bare Pt(111), W atom (in F5W; bonded to 5 F, and to Pt of the surface) of the adsorbed product of the step WF6 → WF5* + F*, coverage 0.94 per nm² | RPBE ΔSCF on r²SCAN+rVV10 geometries (remark: not checked against measurements; the program warned about the relaxation's electronic state; the product may have lower forms; less sure for a transition metal in a compound) | work-function-corrected W 4f7/2 binding energy shift vs. W with 6 bonded F neighbours in WF₆ vapour (Φ of the adsorbate-free surface added): -5.20 eV
zircon-type ZrSiO₄, Mgᵢ | HSE06 (remark: the carriers may be the host's own; a lower state may be missing; a charge may not be stable; this method missed its lab check on levels) | ZPL energy for hole capture by the +1 charge state: 5.25 eV | Franck–Condon shift for hole capture at charge +1: 0.99 eV | average vibrational quantum for hole capture by a center of charge +1: 88 meV | S (Huang–Rhys, lower bound) for h⁺ capture at q = +1: 11.2 | classical activation energy for non-radiative capture of a hole by the defect with charge +1: 4.57 eV | PL peak position for radiative hole capture by the +1 charge state: 4.26 eV